DFT results

According to r2SCAN+U, CaNiMnO5 [P-1] has a cell volume per atom of 11.3 Å³/atom.